Task: estimate the r2SCAN+rVV10 result for the reaction HfCl4 → HfCl3* + Cl* at a full inhibitor layer of acetic acid (bound by AcOH → C2H3O* + O* + ½ H2; 3.9 per nm²), less one molecule per cell, on pristine Mo(110) (slab cell with a surface area of 1.54 nm²) (remark: not checked against measurements).
Answer: ΔE, separated reactants → adsorbed products -2.85 eV

Task: estimate the rev-vdW-DF2 result for CH2NH2* → CH2NH* + H* on Ru/Si-terminated RuSi(110) with the CsCl structure (remark: not checked against measurements).
Answer: ΔE_r (each adsorbed species calculated separately) 0.29 eV

Task: estimate the rev-vdW-DF2 result for SiF* + * → F* + Si* on Ru(0001), with * a surface site (remark: not checked against measurements).
Answer: ΔE_r (each adsorbed species calculated separately) 1.26 eV

Q: What does rev-vdW-DF2 give for loss of one I atom from adsorbed SiF3I to the surface, forming SiF3* and I*, on Si-terminated NbSi2(10-12) (remark: not checked against measurements)?
A: The ΔE_r (each adsorbed species calculated separately) is -1.33 eV.

Q: What does r2SCAN+rVV10//rev-vdW-DF2 give for the reaction Ni(acac)* → Ni(CH3C(O)CHC(CH2)O)* + H* on Si-terminated NiSi2(111) (acac: acetylacetonate) (remark: this method puts whole depositions too far uphill)?
A: The ΔE_r (each adsorbed species calculated separately) is -0.12 eV.

Task: estimate the r2SCAN+rVV10//rev-vdW-DF2 result for *AlCl → *Al + *Cl on the mixed Al/Ni-terminated NiAl(110) surface (remark: this method puts whole depositions too far uphill).
Answer: ΔE_r (each adsorbed species calculated separately) 1.20 eV

Q: What does rev-vdW-DF2//r2SCAN+rVV10 give for the reaction aniline → NHPh* + H* (by N-H scission) on RuO2 (110), bare (slab cell with a surface area of 1.18 nm²) (remark: not checked against measurements; its electronic state is in doubt; r2SCAN+rVV10's magnetism here may be an artefact)?
A: The ΔE, separated reactants → adsorbed products is -2.21 eV.

Task: estimate the PBE0-D3(BJ) on r2SCAN+rVV10 geometries result for the reaction Si-O + NH3 → Si-NH2 + H-O of one molecule with one Si-O bond in SiO2 glass of ordinary density modelled by the bond-switching method (single typical site: bond length 1.61 Å, Si under attack with 4 O neighbors, departing O with 2 Si neighbors and a bond angle of 146°) (remark: the same calculation in r2SCAN+rVV10 missed its lab check on reaction energies; the glass is a bond-switching model; other bonds change too).
Answer: energy of reaction from the separated gas molecule and glass, negative when energetically favored 0.91 eV

Task: estimate the rev-vdW-DF2//r2SCAN+rVV10 result for the ligand transfer F* + Hacac → acac* + HF, which hands acac to a top Hf atom (originally bonded to 5 F and 1 O) on a-HfO2 surface, F surface density 6.7 nm⁻² (A = 1.19 nm² per surface cell) (remark: not checked against measurements; one patch of a glass that a learned potential made; the product has a lower form; the surface is metastable, as it has a lower form).
Answer: energy of reaction between the separated reactants and the separated products 0.36 eV and ΔE_des of the gaseous product 0.91 eV

Q: What does optB88-vdW//rev-vdW-DF2 give for the reaction SiHCl* → SiH* + Cl* on Si-terminated TaSi2(10-12) (remark: not checked against measurements)?
A: The ΔE_r (each adsorbed species calculated separately) is -0.40 eV.

Task: estimate the rev-vdW-DF2 result for the reaction IrO(Cp)* → Ir(Cp)* + O* on Ir(111) (remark: this method puts whole depositions too far uphill).
Answer: ΔE_r (each adsorbed species calculated separately) -0.18 eV

Q: What does optB88-vdW//rev-vdW-DF2 give for the reaction CH3NHCH* → CH3NHC* + H* on Ni-terminated δ-Ni2Si(100) (axes b < a < c) (remark: not checked against measurements)?
A: The ΔE_r (each adsorbed species calculated separately) is 0.49 eV.

Q: What does rev-vdW-DF2 give for the reaction Al(dmap)(CH3)* → Al(dmap)* + CH3* on Cu(111) (dmap: 1-dimethylamino-2-propoxide) (remark: this method puts whole depositions too far uphill)?
A: The ΔE_r (each adsorbed species calculated separately) is 0.45 eV.

Task: estimate the r2SCAN on r2SCAN+rVV10 geometries result for the reaction Si-O + H2 → Si-H + H-O of one molecule with one Si-O bond in amorphous SiO2 with one OH group per six Si atoms (Si36O75H6 model) (mean value for 3 representative bonds) (remark: the same calculation in r2SCAN+rVV10 missed its lab check on reaction energies; the glass is a bond-switching model).
Answer: energy of reaction from the separated gas molecule and glass, negative when energetically favored 1.47 eV

Task: estimate the PBE0-D3(BJ) on r2SCAN+rVV10 geometries result for the reaction Si-CH3 + HF → Si-F + CH4 of one molecule with one Si-CH3 bond in porous organosilica glass (SiCOH) with Me/Si = 2/3 (simulation cell: Si27C18O45H54) (lowest among the bonds of this kind examined) (remark: the same calculation in r2SCAN+rVV10 missed its lab check on reaction energies; the glass is a bond-switching model).
Answer: energy change on reaction (starting from the free gas and the empty glass, by-product lost to the gas phase, negative if energetically favoured) -1.53 eV

Q: What does RPBE//rev-vdW-DF2 give for CH3N(C)CH2CCH2* + O* -> CH3N(C)CH2CCH* + OH* on Ni (111) (remark: not checked against measurements)?
A: The ΔE_r (each adsorbed species calculated separately) is -0.50 eV.

Task: estimate the PBE0-D3(BJ) on r2SCAN+rVV10 geometries result for the reaction Zn-O + H2O → Zn-OH + H-O of one molecule with one Zn-O bond in non-crystalline InGaZnO4 (mean value for 3 representative bonds) (remark: the same calculation in r2SCAN+rVV10 missed its lab check on reaction energies; a learned potential made the glass; the search is unsure in glasses with a metal; many such bonds gave no path; at some sites the attacked bond doesn't fully break; at some sites it includes a lasting rearrangement of the glass).
Answer: energy of reaction from the separated gas molecule and glass, negative when energetically favored 0.79 eV

Q: What does r2SCAN+rVV10//rev-vdW-DF2 give for the loss of iodine from Al(N(CH3)2)2I* to form Al(N(CH3)2)2* and I* on aluminum-terminated Al3Ta(110) (remark: this method puts whole depositions too far uphill)?
A: The ΔE_r (each adsorbed species calculated separately) is 0.57 eV.

Task: estimate the rev-vdW-DF2//r2SCAN+rVV10 result for the reaction Si-H* + Ru(tmm)(CO)3 → Si-Ru(CO)3(tmm·H)* (Ru(tmm)(CO)3 = tricarbonyl(trimethylenemethane)ruthenium) on Si(100)-(2×1), with one H on each dimer atom (1.18 nm² cell) (remark: not checked against measurements).
Answer: ΔE, separated reactants → adsorbed products -0.66 eV

Task: estimate the rev-vdW-DF2 result for CHCHC* dissociation into CHC* and CH* on Rh(211) (remark: not checked against measurements).
Answer: ΔE_r (each adsorbed species calculated separately) -0.37 eV

Q: What does ωB97M-V//r2SCAN+rVV10 give for the reaction H* + H* → H2(g) (recombinative desorption) at two neighbouring top atoms (C-H and C-H) on H-covered 4H-SiC(000-1) (0.98 nm² cell) (remark: not checked against measurements; its electronic state is in doubt)?
A: The reaction energy with products still adsorbed is 4.56 eV and the energy of desorption of the gaseous product is 0.07 eV.

Task: estimate the rev-vdW-DF2 result for the fragmentation of adsorbed SiICH2CHCH2 into CH2CHCH2 and SiI adspecies on Si-terminated CoSi2(111) (remark: not checked against measurements).
Answer: ΔE_r (each adsorbed species calculated separately) 0.05 eV

Q: What does ωB97M-V//r2SCAN+rVV10 give for the reaction O-H* + O-Hf(OH)3* → (O)2Hf(OH)2* + H2O (condensation; following O-H* + HfCl4 → O-HfCl3* + HCl and then O-HfCl3* + H2O → O-HfCl2(OH)* + HCl and then O-HfCl2(OH)* + H2O → O-HfCl(OH)2* + HCl and then O-HfCl(OH)2* + H2O → O-Hf(OH)3* + HCl; the grafted Hf is bonded to one O and two OH of the surface) on hydroxylated α-Al2O3(0001), with 15.3 bridging OH per nm² (1.37 nm² cell) (remark: not checked against measurements)?
A: The energy of reaction to the separated products is 1.72 eV, the E_rxn to the isolated products, best site sampled is 1.55 eV, the reaction energy with products still adsorbed is 0.31 eV and the energy of desorption of the gaseous product is 1.40 eV.

Q: What does optB88-vdW//rev-vdW-DF2 give for the reaction PtCl2(CO)2* + H* → PtCl(CO)2* + HCl* on Si-terminated PtSi(011) (axes b < a < c) (remark: this method puts whole depositions too far uphill; a pose with a barely broken bond is lower; a bond is so stretched that an adsorbate may be little more than its pieces)?
A: The ΔE_r (each adsorbed species calculated separately) is 0.68 eV.

Q: What does r2SCAN+rVV10//rev-vdW-DF2 give for the reaction Al(acac)Cl* → Al(acac)* + Cl* on Al/Sc-terminated Al3Sc(111) (acac: acetylacetonate) (remark: this method puts whole depositions too far uphill)?
A: The ΔE_r (each adsorbed species calculated separately) is 0.17 eV.

Task: estimate the RPBE//rev-vdW-DF2 result for the reaction HCl* + O* → OH* + Cl* on Al/Ir-terminated IrAl(110) (remark: not checked against measurements).
Answer: ΔE_r (each adsorbed species calculated separately) -0.72 eV

Task: estimate the HSE06-D3(BJ)//r2SCAN+rVV10 result for the reaction NH2* + BuSH → SBu* + NH3 (BuSH = butanethiol) on amorphous Si2N2O surface model with NH2, OH and NH groups at respective areal densities of 1.7, 3.4 and 3.4 nm⁻² (slab cell with a surface area of 1.18 nm²) (remark: not checked against measurements; its edge-sharing tetrahedra may be unusually reactive; one patch of a glass that a learned potential made; the slab has a lower form).
Answer: E(separated products) − E(separated reactants) -0.33 eV

Task: estimate the r2SCAN+rVV10//rev-vdW-DF2 result for the reaction WHCl5* + H* → WCl5* + H2* on W(110) (remark: this method puts whole depositions too far uphill; a pose with a barely broken bond is lower).
Answer: ΔE_r (each adsorbed species calculated separately) -0.06 eV

Q: What does RPBE//rev-vdW-DF2 give for SiH2F* → SiHF* + H* on the Si-terminated tetragonal WSi2(112) surface (remark: not checked against measurements; the surface itself rearranges)?
A: The ΔE_r (each adsorbed species calculated separately) is -0.23 eV.

Task: estimate the r2SCAN+rVV10 result for the reaction C5H7O2* + H2 → Hacac + H* at a full inhibitor layer of acetylacetone (enol) (bound by Hacac + NH2* → C5H7O2* + NH3; 3.4 per nm²) on amorphous Si3N4 with 4.3 NH2 and 4.3 NH per nm² (1.16 nm² cell) (remark: this method missed its lab check on layers' densities and losses; its edge-sharing tetrahedra may be unusually reactive; one patch of a glass that a learned potential made; the slab has a lower form).
Answer: ΔE, separated reactants → adsorbed products 0.22 eV, E(separated products) − E(separated reactants) 0.92 eV and energy required to desorb the gaseous product 0.70 eV

Q: What does rev-vdW-DF2 give for Ti(N(CH3)2)2Cl2* + AlH2* → Ti(N(CH3)2)2Cl* + AlH2Cl* on the Al-terminated γ-TiAl(110) surface (remark: this method puts whole depositions too far uphill; a bond is so stretched that an adsorbate may be little more than its pieces)?
A: The ΔE_r (each adsorbed species calculated separately) is -0.22 eV.

Task: estimate the rev-vdW-DF2 result for the reaction Rh(acac)(CO)* → Rh(acac)* + CO* on Al/Rh-terminated RhAl(110) (acac: acetylacetonate) (remark: this method puts whole depositions too far uphill).
Answer: ΔE_r (each adsorbed species calculated separately) 0.19 eV